r²SCAN+SOC run on Mn5Si3-type Zr5Si3, cadmium-on-zirconium substitution (15-fold site), 1 in 20 finished: electronic DOS in a window of about ±0.4 eV centered on the Fermi energy = 0.499 states/eV per atom
r²SCAN-L run on Ru3NiAl6 (Amm2) finished: electronic DOS in a window of about ±0.4 eV centered on the Fermi energy = 0.336 states/eV per atom
r²SCAN+D3(BJ) run on Hf4Se7Te (P3m1), neutral hafnium vacancy (site 4 of 4), 36-atom cell finished: electronic DOS in a window of about ±0.4 eV centered on the Fermi energy = 0.293 states/eV per atom
hybrid DFT (HSE06) run on TaPt (Pmma), neutral platinum-on-tantalum antisite (site 1 of 2), 24-atom cell finished: electronic DOS in a window of about ±0.4 eV centered on the Fermi energy = 0.457 states/eV per atom
DFT (r2SCAN) run on TiNbMo6 (P4/mmm), tungsten-on-molybdenum substitution (site 2 of 3), 1 in 24 finished: electronic DOS in a window of about ±0.4 eV centered on the Fermi energy = 0.624 states/eV per atom
DFT-PBEsol run on Co2Al5 (P63/mmc), Ga substituting for Co (12-fold site), 1 in 8 finished: electronic DOS in a window of about ±0.4 eV centered on the Fermi energy = 0.360 states/eV per atom
DFT-PBEsol run on Sr2CaAu2 (P4/mbm), tantalum-on-calcium substitution, 1 in 6 finished: electronic DOS in a window of about ±0.4 eV centered on the Fermi energy = 0.658 states/eV per atom
DFT (r2SCAN) run on B2 ScPd, neutral oxygen interstitial, 32-atom cell finished: electronic DOS in a window of about ±0.4 eV centered on the Fermi energy = 0.623 states/eV per atom
AM05 run on Ni2ZnAl2 (P-3m1) finished: electronic DOS in a window of about ±0.4 eV centered on the Fermi energy = 0.430 states/eV per atom
rev-vdW-DF2 run on Pt3TeSSe4 (P3), neutral Pt-on-Se antisite (site 2 of 2), 27-atom cell finished: electronic DOS in a window of about ±0.4 eV centered on the Fermi energy = 0.287 states/eV per atom
DFT (LDA) run on PdPt2Si2 (P4/mbm) finished: electronic DOS in a window of about ±0.4 eV centered on the Fermi energy = 0.181 states/eV per atom
DFT (r2SCAN) run on Ta14MoW (Cmmm) finished: electronic DOS in a window of about ±0.4 eV centered on the Fermi energy = 1.160 states/eV per atom, excess enthalpy over a mechanical mixture of Cmmm Ta7Mo and Cmmm Ta7W = 0.182 meV/atom
DFT-PBEsol run on Hf2PdNi9 (P4/mmm), neutral Ni vacancy (site 4 of 4), 48-atom cell finished: electronic DOS in a window of about ±0.4 eV centered on the Fermi energy = 1.070 states/eV per atom, degree of spin polarisation around E_F = -13.20 %, net spin magnetisation per cell = 3.513 μ_B, highest spin magnetic moment among all atomic sites = 0.314 μ_B
HISS run on Cr3B2 (P4/mbm), neutral H interstitial, 30-atom cell finished: electronic DOS in a window of about ±0.4 eV centered on the Fermi energy = 0.404 states/eV per atom
vdW-DF3-opt2 run on Mg2Pt3Si (R-3m), neutral platinum-on-magnesium antisite, 24-atom cell finished: electronic DOS in a window of about ±0.4 eV centered on the Fermi energy = 0.282 states/eV per atom
DFT (r2SCAN) run on Sr2PtAuAl12 (I4/mmm) finished: electronic DOS in a window of about ±0.4 eV centered on the Fermi energy = 0.232 states/eV per atom, excess enthalpy over a mechanical mixture of P4/mmm SrPtAl6 and P4/mmm SrAuAl6 = -7.604 meV/atom
r²SCAN+rVV10+SOC run on Ag2Cu5Al5 (P3m1) finished: electronic DOS in a window of about ±0.4 eV centered on the Fermi energy = 0.309 states/eV per atom
r²SCAN+SOC run on iridium (C2/m), neutral lattice vacancy (site 2 of 2), 27-atom cell finished: electronic DOS in a window of about ±0.4 eV centered on the Fermi energy = 1.044 states/eV per atom
HSE12s run on B2 MnPd, copper-on-manganese substitution, 1 in 16 finished: electronic DOS in a window of about ±0.4 eV centered on the Fermi energy = 0.346 states/eV per atom, degree of spin polarisation around E_F = -1.96 %, net spin magnetisation per cell = 4.747 μ_B, highest spin magnetic moment among all atomic sites = 4.655 μ_B
DFT (r2SCAN) run on Fe3Pt13 (Amm2), neutral Pt vacancy (site 1 of 7), 32-atom cell finished: electronic DOS in a window of about ±0.4 eV centered on the Fermi energy = 0.841 states/eV per atom, degree of spin polarisation around E_F = -21.87 %, net spin magnetisation per cell = 29.02 μ_B, highest spin magnetic moment among all atomic sites = 3.413 μ_B
DFT-PBEsol run on ZrAl8B18 (R-3m), far pair finished: electronic DOS in a window of about ±0.4 eV centered on the Fermi energy = 0.130 states/eV per atom
rev-vdW-DF2 run on Mo3VS6Se2 (Pm) finished: electronic DOS in a window of about ±0.4 eV centered on the Fermi energy = 0.333 states/eV per atom
DFT (r2SCAN) run on Ca3Ag4Al7 (P-1), neutral silver-on-aluminum antisite (6-fold site), 28-atom cell finished: electronic DOS in a window of about ±0.4 eV centered on the Fermi energy = 0.338 states/eV per atom
optB86b-vdW run on Sr2Mg2GaSn (P21/m) finished: electronic DOS in a window of about ±0.4 eV centered on the Fermi energy = 0.453 states/eV per atom